bare Si0.5Ge0.5(100), with buckled dimers (p(2×2)), O atom (in ClMoO2; bonded to Mo) of reacted MoO2Cl2 (split into ClMoO2 (on Ge and Si) and Cl (on Si)), coverage 0.82 per nm²; HSE06 ΔSCF on r²SCAN+rVV10 geometries (remark: not checked against measurements; one random arrangement of the alloy; other products may be lower; less sure, as electrons probably drifted into a level that the hole pulls down); O 1s binding energy shift relative to O bonded to Mo in gas-phase MoO$_2$Cl$_2$ -2.65 eV
reaction SiF* → F* + Si* on Si-terminated MnP-type RhSi(011) (axes b < a < c); r²SCAN+rVV10//rev-vdW-DF2 (remark: the same calculation in rev-vdW-DF2 missed its lab check); transition-state energy relative to the adsorbed reactant 0.78 eV